transition-state theory on optB88-vdW//r2SCAN+rVV10 gives the reaction Ru(EtCp)* + H2 → RuH* + EtCpH on amorphous SiO2 with 4.1 OH per nm², carrying the product of O-H* + Ru(EtCp)(dmpd) → O-Ru(EtCp)* + Hdmpd (1.45 nm² cell, gas at 10 Pa) (remark: not checked against measurements; a structure isn't fully relaxed; one patch of a glass that a learned potential made; the precursor's own reaction is doubtful; the product can fall back, so it assumes a further step that takes 1 s; the reference surface isn't in its lowest form; the reference surface relaxed to a lower form; the saddle may be that of another motion; the slab has a lower form; with estimated vibrations) a log10 of the net rate per site in s⁻¹ at 150 °C, for this reaction in the absence of competing ones of -12.2, a log10 of the net rate per site in s⁻¹ at 250 °C, for this reaction in the absence of competing ones of -12.1, a log10 of the net rate per site in s⁻¹ at 350 °C, for this reaction in the absence of competing ones of -12.1 and a log10 of the net rate per site in s⁻¹ at 450 °C, for this reaction in the absence of competing ones of -12.0.
transition-state theory on rev-vdW-DF2//r2SCAN+rVV10 gives the reaction [C2H3O2]* + HfCl4 → Cl* + [C2H3O2]HfCl3* at a full inhibitor layer of acetic acid (bound by AcOH → C2H3O2* + ½ H2; 5.6 per nm²) on pristine (100) surface of TiN (1.78 nm² cell, gas at 10 Pa) (remark: not checked against measurements; from a constrained structure, not a true saddle; in the adsorbed product the ligand only bridges to the surface; other bonds change too; with estimated vibrations) a log10 of the net rate per site in s⁻¹ at 150 °C, for this reaction in the absence of competing ones of -15.8, a log10 of the net rate per site in s⁻¹ at 250 °C, for this reaction in the absence of competing ones of -13.0 and a log10 of the net rate per site in s⁻¹ at 350 °C, for this reaction in the absence of competing ones of -11.1.
transition-state theory on rev-vdW-DF2//r2SCAN+rVV10 predicts that the reaction RuCpEt(CO)2 → Ru(C5H5)Et(CO)* + CO* (RuCpEt(CO)2 = dicarbonyl(cyclopentadienyl)(ethyl)ruthenium) at a full inhibitor layer of butanethiol (bound by BuSH → C4H9S* + ½ H2; 5.7 per nm²) on bare Ru(0001) (1.57 nm² cell, gas at 10 Pa) (remark: not checked against measurements; a structure isn't fully relaxed; a surface atom is drawn up, over an unknown barrier; from a constrained structure, not a true saddle; the final products' energy is unknown; the inhibitors move aside, over an unknown barrier; with estimated vibrations) has a log10 of the net rate per site in s⁻¹ at 150 °C, for this reaction in the absence of competing ones of -66.6, a log10 of the net rate per site in s⁻¹ at 250 °C, for this reaction in the absence of competing ones of -54.5 and a log10 of the net rate per site in s⁻¹ at 350 °C, for this reaction in the absence of competing ones of -46.2.
transition-state theory on HSE06-D3(BJ)//r2SCAN+rVV10 gives the reaction OH* + MeSO3H → O3SMe* + H2O (MeSO3H = methanesulfonic acid) on a-HfO₂ with a surface OH coverage of 6.7 per nm² (1.19 nm² cell, gas at 10 Pa) (remark: r2SCAN+rVV10 missed its lab check on sticking probabilities; no saddle was found; one patch of a glass that a learned potential made; other bonds change too; with estimated vibrations) a log10 of the net rate per site in s⁻¹ at 150 °C, for this reaction in the absence of competing ones of 4.4, a log10 of the net rate per site in s⁻¹ at 250 °C, for this reaction in the absence of competing ones of 4.4, a log10 of the net rate per site in s⁻¹ at 350 °C, for this reaction in the absence of competing ones of 4.1 and a log10 of the net rate per site in s⁻¹ at 450 °C, for this reaction in the absence of competing ones of 3.9.
transition-state theory on rev-vdW-DF2//r2SCAN+rVV10 gives the reaction N-H* + Ru(EtCp)2 → N-Ru(EtCp)* + EtCpH (Ru(EtCp)2 = bis(ethylcyclopentadienyl)ruthenium) at a full inhibitor layer of benzotriazole (bound by benzotriazole + NH2* → C6H4N3* + NH3; 3.4 per nm²) on a-Si₃N₄ with 4.3 NH₂/nm² and 4.3 NH/nm² (1.16 nm² cell, gas at 10 Pa) (remark: not checked against measurements; a structure isn't fully relaxed; from a constrained structure, not a true saddle; its edge-sharing tetrahedra may be unusually reactive; one patch of a glass that a learned potential made; the final products' energy is unknown; the slab has a lower form; with estimated vibrations) a log10 of the net rate per site in s⁻¹ at 150 °C, for this reaction in the absence of competing ones of -70.9, a log10 of the net rate per site in s⁻¹ at 250 °C, for this reaction in the absence of competing ones of -57.7 and a log10 of the net rate per site in s⁻¹ at 350 °C, for this reaction in the absence of competing ones of -48.6.
transition-state theory on rev-vdW-DF2//r2SCAN+rVV10 gives the reaction OH* + aniline → NHPh* + H2O on a-Al₂O₃ with a surface OH coverage of 7.2 per nm² (1.11 nm² cell, gas at 10 Pa) (remark: this method missed its lab check on sticking probabilities; one patch of a glass that a learned potential made; the slab has a lower form) a log10 of the net rate per site in s⁻¹ at 150 °C, for this reaction in the absence of competing ones of -4.5, a log10 of the net rate per site in s⁻¹ at 250 °C, for this reaction in the absence of competing ones of -3.3, a log10 of the net rate per site in s⁻¹ at 350 °C, for this reaction in the absence of competing ones of -3.0 and a log10 of the net rate per site in s⁻¹ at 450 °C, for this reaction in the absence of competing ones of -2.7.
transition-state theory on HSE06-D3(BJ)//r2SCAN+rVV10 gives the reaction C4H10O3P* + H2O → BuPO3H2 + OH* at a full inhibitor layer of butylphosphonic acid (bound by BuPO3H2 + OH* → PC4H10O3* + H2O; 4.7 per nm²) on amorphous Ta2O5 with 4.7 OH per nm² (1.27 nm² cell, gas at 10 Pa) (remark: r2SCAN+rVV10 missed its lab check on layers' densities and losses; a higher saddle may lie on the way; no saddle was found; one patch of a glass that a learned potential made; the barrier from the intact adsorbed state is unknown; the loss may only thin the layer; the reference surface relaxed to a lower form; the slab has a lower form) a log10 of the net rate per site in s⁻¹ at 150 °C, for this reaction in the absence of competing ones of -9.3, a log10 of the net rate per site in s⁻¹ at 250 °C, for this reaction in the absence of competing ones of -5.7, a log10 of the net rate per site in s⁻¹ at 350 °C, for this reaction in the absence of competing ones of -3.3 and a log10 of the net rate per site in s⁻¹ at 450 °C, for this reaction in the absence of competing ones of -1.5.
transition-state theory on rev-vdW-DF2//r2SCAN+rVV10 predicts that the reaction Hf(NMe2)4 → C8H23HfN4* + H* (by C-H scission; Hf(NMe2)4 = tetrakis(dimethylamido)hafnium) at a full inhibitor layer of diethyl sulfide (bound by Et2S → C4H9S* + ½ H2; 2.7 per nm²), less one molecule per cell, on bare Cu(111) (1.48 nm² cell, gas at 10 Pa) (remark: not checked against measurements; assumes that the H is carried off; with estimated vibrations) has a log10 of the net rate per site in s⁻¹ at 150 °C, for this reaction in the absence of competing ones of -9.8, a log10 of the net rate per site in s⁻¹ at 250 °C, for this reaction in the absence of competing ones of -9.0 and a log10 of the net rate per site in s⁻¹ at 350 °C, for this reaction in the absence of competing ones of -8.4.
transition-state theory on ωB97M-V//r2SCAN+rVV10 predicts that the reaction O-H* + HfCl4 → O-HfCl3* + HCl on OH-terminated 4H-SiC(0001) (one OH per surface Si atom) (0.98 nm² cell, gas at 10 Pa) (remark: r2SCAN+rVV10 missed its lab check on sticking probabilities; an unconfirmed saddle; on the hexagonally stacked one of this polytype's two terraces; with estimated vibrations) has a log10 of the net rate per site in s⁻¹ at 150 °C, for this reaction in the absence of competing ones of 4.2, a log10 of the net rate per site in s⁻¹ at 250 °C, for this reaction in the absence of competing ones of 4.1, a log10 of the net rate per site in s⁻¹ at 350 °C, for this reaction in the absence of competing ones of 4.1 and a log10 of the net rate per site in s⁻¹ at 450 °C, for this reaction in the absence of competing ones of 4.0.
transition-state theory on r2SCAN+rVV10 gives the reaction HfCp(OMe)3 → Hf(C5H5)(OMe)2* + OMe* (HfCp(OMe)3 = (cyclopentadienyl)trimethoxohafnium) at a full inhibitor layer of butanethiol (bound by BuSH → C4H9* + S* + ½ H2; 2.7 per nm²) on bare W(110) (1.48 nm² cell, gas at 10 Pa) (remark: not checked against measurements; no saddle was found; the inhibitors move aside, over an unknown barrier; the product can fall back, so it assumes a further step that takes 1 s; the products lie above the transition state; with estimated vibrations) a log10 of the net rate per site in s⁻¹ at 150 °C, for this reaction in the absence of competing ones of -24.2, a log10 of the net rate per site in s⁻¹ at 250 °C, for this reaction in the absence of competing ones of -23.2 and a log10 of the net rate per site in s⁻¹ at 350 °C, for this reaction in the absence of competing ones of -22.6.
transition-state theory on rev-vdW-DF2//r2SCAN+rVV10 gives the reaction Ru(PhEt)(Et-chd) → Ru(PhEt)* + Et-chd (Ru(PhEt)(Et-chd) = (1-ethyl-1,4-cyclohexadiene)(ethylbenzene)ruthenium) on native copper oxide modeled as Cu₂O(100) with 5.6 bridging OH nm⁻² (1.43 nm² cell, gas at 10 Pa) (remark: this method missed its lab check on sticking probabilities; a higher saddle may lie on the way; a lower path may exist; crowded by its periodic images; with estimated vibrations) a log10 of the net rate per site in s⁻¹ at 150 °C, for this reaction in the absence of competing ones of -22.2, a log10 of the net rate per site in s⁻¹ at 250 °C, for this reaction in the absence of competing ones of -18.5, a log10 of the net rate per site in s⁻¹ at 350 °C, for this reaction in the absence of competing ones of -15.9 and a log10 of the net rate per site in s⁻¹ at 450 °C, for this reaction in the absence of competing ones of -14.1.
transition-state theory on HSE06-D3(BJ)//r2SCAN+rVV10 gives the reaction Ru(C5H5)* + H2 → RuH(C5H5)* + H* (with that H on an atom that held the fragment) on hydroxylated monoclinic ZrO2(-111), with 4.5 bridging OH per nm², carrying the product of O-H* + RuCp2 → O-Ru(C5H5)* + CpH (1.33 nm² cell, gas at 10 Pa) (remark: not checked against measurements; a lower path may exist; the precursor's own reaction is doubtful; the product can fall back, so it assumes a further step that takes 1 s) a log10 of the net rate per site in s⁻¹ at 150 °C, for this reaction in the absence of competing ones of -6.8, a log10 of the net rate per site in s⁻¹ at 250 °C, for this reaction in the absence of competing ones of -5.2, a log10 of the net rate per site in s⁻¹ at 350 °C, for this reaction in the absence of competing ones of -5.8 and a log10 of the net rate per site in s⁻¹ at 450 °C, for this reaction in the absence of competing ones of -6.4.